r2SCAN+rVV10 gives the reaction Y-O-H* + ZnEt2 → Y-O-ZnEt* + C2H6 (next cycle's ligand exchange; following O-H* + YCp3 → O-Y(C5H5)2* + CpH and then O-Y(C5H5)2* + H2O → O-Y(C5H5)(OH)* + CpH and then O-Y(C5H5)(OH)* + H2O → O-Y(OH)2* + CpH; the grafted Y is bonded to three O and one OH of the surface) on (101)-oriented alpha-cristobalite SiO2 with a silanol number of 4.9 OH/nm2 (all single silanols) (periodic cell with a 1.63 nm² cross section) (remark: a surface group had already gained or lost an atom, unlike in the equation; the reference surface relaxed to a lower form; the starting fragment isn't quite the equation's) a length of the new Zn-O bond in the product of 1.76 Å.